First-principles data

[r²SCAN-D4//ωB97X-D3(BJ)] gas-phase dissociative electron attachment e⁻ + InMe2Et → InMeEt + CH3⁻ (remark: not checked against measurements): 0 K thermochemical threshold energy = 2.52 eV
[transition-state theory on ωB97M-V//r²SCAN+rVV10] amorphous HfO2 with 6.7 OH/nm², reaction [C4H10O3P]H* + Hf(MeCp)2Me(OMe) → [C4H10O3P]Hf(MeCp)2(OMe)* + CH4 (Hf(MeCp)2Me(OMe) = methoxo(methyl)bis(methylcyclopentadienyl)hafnium) at a full inhibitor layer of butylphosphonic acid (bound by BuPO3H2 + OH* → PC4H10O3* + H2O; 3.3 per nm²), 1.19 nm² surface unit cell, gas-phase pressure of 10 Pa (remark: not checked against measurements; one patch of a glass that a learned potential made; other bonds change too; with estimated vibrations): lg(r_net / s⁻¹) per site, competing pathways excluded, T = 150 °C = -3.1, lg(r_net / s⁻¹) per site, competing pathways excluded, T = 250 °C = -3.0, lg(r_net / s⁻¹) per site, competing pathways excluded, T = 350 °C = -2.9
[LAK] Ir3Ge7 (space group Im-3m), DFT-r2SCAN optimised crystal structure (remark: its Fermi surface is small, so slight doping could change this greatly): product of bulk resistivity and electron mean free path, ρ₀λ, for constant mean free path = 273 ×10⁻¹⁶ Ω m²
[scalar-relativistic Hartree-Fock] single gas-phase pair of neutral Bi atoms, lowest-energy electronic solution found, vs. two non-interacting atoms (remark: not checked against measurements): two-body interaction energy at 0.45 Å separation = 8779.1 eV, two-body interaction energy at 0.5 Å separation = 6197.9 eV, two-body interaction energy at 0.6 Å separation = 3368.4 eV, two-body interaction energy at 0.7 Å separation = 1965.6 eV, two-body interaction energy at 0.8 Å separation = 1195.5 eV, two-body interaction energy at 0.9 Å separation = 750.0 eV
[ωB97M-V//ωB97X-D3(BJ)] the gas-phase dissociation InMe2(Me-amd)⁺ → InMe2 + Me-amd⁺ (rearranged), Me-amd: N,N'-dimethylacetamidinato (remark: not checked against measurements): reaction energy for dissociation at 0 K = 4.66 eV
[scalar-relativistic Hartree-Fock] single gas-phase pair of neutral N and Sc atoms, lowest-lying state found, unrestricted orbitals (remark: unlike r2SCAN's): Nα − Nβ at R = 0.4 Å = 2, Nα − Nβ at R = 0.45 Å = 2, Nα − Nβ at R = 0.8 Å = 2, Nα − Nβ at R = 0.9 Å = 2, Nα − Nβ at R = 1 Å = 2, Nα − Nβ at R = 1.4 Å = 2
[transition-state theory with Eckart tunneling on r²SCAN-D4//ωB97X-D3(BJ)] bimolecular gas-phase exchange Al(C2H5)3 + SiH2Cl2 → Al(C2H5)2Cl + SiH2ClCH2CH3 (remark: not checked against measurements): log10 of the high-pressure-limit rate constant (cm³ molecule⁻¹ s⁻¹) at 100 °C = -22.2, log10 of the high-pressure-limit rate constant (cm³ molecule⁻¹ s⁻¹) at 200 °C = -20.8, log10 of the high-pressure-limit rate constant (cm³ molecule⁻¹ s⁻¹) at 300 °C = -19.9, log10 of the high-pressure-limit rate constant (cm³ molecule⁻¹ s⁻¹) at 400 °C = -19.2
[r²SCAN with a full core hole] amorphous In-Ga-Zn-O (In:Ga:Zn = 10:1:1), O atom (neighbours In at 2.07 Å (which has 5 O), In at 2.10 Å (6 O), In at 2.13 Å (6 O); 2.88 Å from the defect) at an O vacancy (charge 0; the missing O was bonded to 3 In; nearest metals In at 1.9 Å, In at 2.0 Å, In at 2.3 Å, In at 3.5 Å and In at 3.8 Å) (remark: such values missed their lab check; a learned potential made the glass; it may ionize in a larger cell): defect-induced shift of the same atom's O K-edge onset = -0.55 eV, defect-induced shift of the same atom's O K-edge absorption centroid = 0.06 eV
[optB88-vdW//rev-vdW-DF2] CH2NH2* → CH2NH* + H* on the Al-terminated Al3Ta(110) surface (remark: the same calculation in rev-vdW-DF2 missed its lab check): activation energy from the adsorbed reactant = 1.15 eV
[r²SCAN molecular dynamics] adsorbate-free W(100), one impact of a neutral 25 eV He atom, 0° off-normal, 0 K slab, initial line of flight 1.87 Å from W in the top layer and 0.60 Å from W at z = 1.5 Å, depth z positive into the slab from the outermost host atom (remark: one trajectory, not a mean): nearest-neighbor distance of the projectile at t = 0.4 fs = 3.51 Å, nearest-neighbor distance of the projectile at t = 2.3 fs = 2.98 Å, nearest-neighbor distance of the projectile at t = 4.1 fs = 2.51 Å, nearest-neighbor distance of the projectile at t = 6.1 fs = 2.13 Å, nearest-neighbor distance of the projectile at t = 8 fs = 1.90 Å, nearest-neighbor distance of the projectile at t = 10.1 fs = 1.39 Å
[HSE06 on r²SCAN geometries] amorphous-phase InGaZnO4, Ga atom (bonded to 4 O; 3.52 Å from the defect) at an O vacancy (charge +2; the missing O was bonded to 1 Ga and 3 Zn; nearest metals Zn at 2.1 Å, Zn at 2.1 Å, Ga at 2.1 Å, Zn at 2.3 Å and Ga at 3.1 Å) (remark: such values missed their lab check; a learned potential made the glass): ⁷¹Ga C_Q = 17.0 MHz
[r²SCAN on HSE06 geometries] α-quartz SiO2, defect pair of an O monovacancy and a C atom occupying a Si lattice site, charge -1, spin 1/2, about C1 symmetry, nucleus: Si with 5 O at 1.64 to 1.88 Å, 2.79 Å from the atom with the most spin (remark: the isotropic part lacks core polarization): A_iso(²⁹Si) = -80.9 MHz, anisotropic part b of the silicon-29 hyperfine interaction (where A∥ = a + 2b) = -3.95 MHz
[ωB97M(2)//PBE0-D3(BJ)] gas-phase reaction PtMe2(tmeda) → PtMe(tmeda) + Me, tmeda: tetramethylethylenediamine (remark: not checked against measurements): BDE_298 = 323.9 kJ mol⁻¹
[transition-state theory on r²SCAN+rVV10] amorphous Si3N4 with surface densities of 4.3 NH2 and 4.3 NH per nm², reaction PhCOOH → C7H5O2* + H* (by O-H scission, opening one of the surface's Si-N bonds; PhCOOH = benzoic acid), 1.16 nm² surface unit cell, gas-phase pressure of 10 Pa (remark: this method missed its lab check on sticking probabilities; its edge-sharing tetrahedra may be unusually reactive; one patch of a glass that a learned potential made; the product can fall back, so it assumes a further step that takes 1 s; the saddle covers only part of the step; the slab has a lower form; with estimated vibrations): lg(r_net / s⁻¹) per site, competing pathways excluded, T = 150 °C = 1.5, lg(r_net / s⁻¹) per site, competing pathways excluded, T = 250 °C = -1.4, lg(r_net / s⁻¹) per site, competing pathways excluded, T = 350 °C = -3.5, lg(r_net / s⁻¹) per site, competing pathways excluded, T = 450 °C = -5.0
[HISS] near-interfacial V_O in an amorphous HfO2/InGa3Zn2O8 bilayer, both layers amorphous, depth in a-InGa3Zn2O8 = 6.3 Å, relative to interface 1 (remark: one site in one model; a nearby site is lower; a lower state of another sort isn't counted; a lower structure may be missing; the same calculation in HSE06 missed its lab check): +2/0 CTL referenced to the VBM of amorphous InGa3Zn2O8 = 2.48 eV
[transition-state theory on optB88-vdW//r²SCAN+rVV10] amorphous Al2O3 with 7.2 OH per nm², reaction Ru(tmm)(CO)3 → Ru(tmm)(CO)2* + CO (Ru(tmm)(CO)3 = tricarbonyl(trimethylenemethane)ruthenium) at a full inhibitor layer of butylphosphonic acid (bound by BuPO3H2 + OH* → PC4H10O3* + H2O; 5.4 per nm²), 1.11 nm² cell, gas at 10 Pa (remark: not checked against measurements; a structure isn't fully relaxed; a surface atom is drawn up, over an unknown barrier; from a constrained structure, not a true saddle; one patch of a glass that a learned potential made; the reference layer relaxed to a lower form; the slab has a lower form; with estimated vibrations): log10 of the first-order rate constant for reaction of the adsorbed species, in s⁻¹, at 250 °C = -138.7